compound, symmetry, case, method, remark, result
SnGeSi6, "Pmm2, No. 25", sheared by +4.5% between the [010] and [001] axes, GFN1-xTB (tight binding), -, strain energy Es 6.370 meV atom⁻¹; σ_shear 1.953 GPa
hafnium diantimonide, "P4/nmm, No. 129", -, WC, -, average DOS within approximately ±0.2 eV of the Fermi level 0.377 states/eV per atom
MgZnS2, "Pmc21, No. 26", -, PET-MAD-S 1.6 (machine-learned potential), -, structural energy difference relative to the R3m form -7.23 meV atom⁻¹
CaCdCu4O6, "Pmm2, No. 25", biaxially strained by +3% in the (100) plane, PET-OMAD-S (machine-learned potential), without LO-TO splitting, maximum zone-center phonon frequency (no LO-TO splitting) 585 cm^-1
Sn3PtS4Se2Te2, "P1, No. 1", -, r2SCAN+D3(BJ), -, average volume per atom 25 Å3/atom
ZrNbAlC, "P-3m1, No. 164", -, TPSS, -, average volume per atom 16 Å3/atom
LiCuGa2Se2S2, "C2, No. 5", biaxially strained by -1.2% in the (010) plane, HSE, -, maximum first-shell Ga–neighbour separation r_max 2.404 angstrom; relative change in the (010) interplanar spacing 1.333 %
AlGa3P2Bi2, "C2, No. 5", -, HSE, -, enthalpy of formation -0.2 eV/atom
PtPdGeSi, "Pmn21, No. 31", -, HSEsol+SOC, -, average DOS within approximately ±0.2 eV of the Fermi level 0.228 states/eV per atom
CaCu2SiSe4, "I-42m, No. 121", with the lattice vectors of CaCu2SiS4, HSE, -, calculated direct band gap 2.487 eV
Zr3CuPtNiAl3, "P-6, No. 174", -, SCAN+rVV10, doubtful: it includes the strain energy of another functional's geometry, enthalpy of formation -0.9 eV/atom
MoIrGe, "Imma, No. 74", -, HSE, -, enthalpy of formation -0.1 eV/atom